ωB97M-V/SMD//B3LYP-D4 with 12 explicit outer waters run on [WO₂(C₂H₄NO₂)(OH)(H₂O)](aq), octahedral, singlet, ligand bound by 1 amine N and 1 carboxyl O; ligand, in any protonation state: glycinate finished: total intrinsic atomic orbital charge on the outer waters = 0.11 e
ωB97M-V/SMD//B3LYP-D4 with 12 explicit outer waters run on [Ga(C₄H₄O₅)(H₂O)₃]+ in water, octahedral, singlet, ligand bound by 1 alcohol OH and 2 carboxyl O, protonated at coordinated alcohol O; ligand, in any protonation state: L-malate finished: total intrinsic atomic orbital charge on the outer waters = 0.44 e
ωB97M-V/SMD//B3LYP-D4 with 12 explicit outer waters run on [RuOF₄(OH)]⁻ in aqueous solution, oct., spin mult. 1 (remark: a closed shell was kept, though an open one is lower) finished: total intrinsic atomic orbital charge on the outer waters = -0.03 e
ωB97M-V/SMD//B3LYP-D4 with 12 explicit outer waters run on [WO₂(C₆H₄NO₂)(OH)(H₂O)](aq), octahedral, singlet, ligand bound by 1 carboxyl O and 1 ring N; ligand, in any protonation state: picolinate finished: total intrinsic atomic orbital charge on the outer waters = 0.05 e
ωB97M-V/SMD//B3LYP-D4 with 12 explicit outer waters run on [In(CH₃N₅)(OH)₂(H₂O)₃]+ in water, octahedral, singlet, ligand bound by 1 ring N, protonated at ring N; ligand, in any protonation state: 5-aminotetrazolate finished: total intrinsic atomic orbital charge on the outer waters = 0.27 e
ωB97M-V/SMD//B3LYP-D4 with 12 explicit outer waters run on aqueous [Zn(C2H5O7P2)(H2O)4]⁻, octahedral, singlet, ligand bound by 2 phosphoryl O, protonated at alcohol O and phosphoryl O; ligand, in any protonation state: 1-hydroxyethane-1,1-diphosphonate finished: total intrinsic atomic orbital charge on the outer waters = -0.26 e
ωB97M-V/SMD//B3LYP-D4 with 12 explicit outer waters run on [AuI₂]⁻ in aqueous solution, linear complex, total spin 0 finished: total intrinsic atomic orbital charge on the outer waters = -0.19 e
ωB97M-V/SMD//B3LYP-D4 with 12 explicit outer waters run on [Ga(C₄H₅NO₄)(H₂O)₃]+ in water, octahedral, singlet, ligand bound by 1 amine N and 2 carboxyl O; ligand, in any protonation state: iminodiacetate finished: total intrinsic atomic orbital charge on the outer waters = 0.46 e
ωB97M-V/SMD//B3LYP-D4 with 12 explicit outer waters run on [Pd(NH₃)(H₂O)₃]2+ in water, SP-4 geometry, singlet spin state finished: total intrinsic atomic orbital charge on the outer waters = 0.56 e
ωB97M-V/SMD//B3LYP-D4 with 12 explicit outer waters run on [WO(C₄H₄O₅)(OH)₂](aq), octahedral, singlet, ligand bound by 1 alcohol O and 2 carboxyl O, protonated at carboxyl O; ligand, in any protonation state: L-malate finished: total intrinsic atomic orbital charge on the outer waters = 0.21 e
ωB97M-V/SMD//B3LYP-D4 with 12 explicit outer waters run on aqueous [VO2F(OH)]⁻, tetrahedral, singlet finished: total intrinsic atomic orbital charge on the outer waters = -0.16 e
ωB97M-V/SMD//B3LYP-D4 with 12 explicit outer waters run on aqueous [MoOF2(OH)2]⁻, trigonal bipyramidal, doublet finished: total intrinsic atomic orbital charge on the outer waters = -0.15 e
ωB97M-V/SMD//B3LYP-D4 with 12 explicit outer waters run on [MnCl₂(H₂O)₄]+ in water, octahedron, 2S+1 = 5 finished: total intrinsic atomic orbital charge on the outer waters = 0.54 e
ωB97M-V/SMD//B3LYP-D4 with 12 explicit outer waters run on [PbF(H₂O)₃]+ in water, SS-4 geometry, singlet spin state finished: total intrinsic atomic orbital charge on the outer waters = 0.20 e
ωB97M-V/SMD//B3LYP-D4 with 12 explicit outer waters run on aqueous [Ga(HO2)(OH)(H2O)4]⁺, octahedral, singlet, ligand bound by 1 O, protonated at O; ligand, in any protonation state: peroxide finished: total intrinsic atomic orbital charge on the outer waters = 0.34 e
ωB97M-V/SMD//B3LYP-D4 with 12 explicit outer waters run on [Hf(HO₂)(O₂)(OH)₃(H₂O)]2− in water, pentagonal bipyramidal, singlet, ligand bound by 3 O, protonated at O; ligand, in any protonation state: peroxide finished: total intrinsic atomic orbital charge on the outer waters = -0.73 e